Simulation summary

alpha-Al2O3 in R-3c, Hf on Al's site next to Zn on Al's site, charge +1, spin 1/2, about C1 symmetry, nucleus: O with 2 Al at 1.86 to 1.88 Å, 1 Hf at 2.09 Å and 1 Zn at 2.12 Å, 3.99 Å from the atom with the most spin by r²SCAN on HSE06 geometries (remark: HSE06, which gave the structure, may spread the hole too far) -> ¹⁷O quadrupolar coupling constant C$_Q$ 2.86 MHz, atomic spin population (Voronoi partitioning) 0.117 electrons
m-HfO$_2$, Sn on the Hf site complexed with Y on the Hf site, charge 0, spin 1/2, about C1 symmetry, nucleus: O with 3 Hf at 2.05 to 2.13 Å, 2.74 Å from the atom with the most spin by DD-PBE0 on HSE06 geometries (remark: the sign means little, as η is near 1) -> ¹⁷O quadrupolar coupling constant C$_Q$ -0.60 MHz
m-ZrO$_2$, La on the Zr site complexed with Ta on the Zr site, charge -1, spin 1/2, about C1 symmetry, nucleus: O with 3 Zr at 2.09 to 2.36 Å, 1 Ta at 2.23 Å and 1 O at 2.39 Å, 2.23 Å from the atom with the most spin by PBEsol on HSE06 geometries (remark: the sign means little, as η is near 1) -> ¹⁷O quadrupolar coupling constant C$_Q$ 1.29 MHz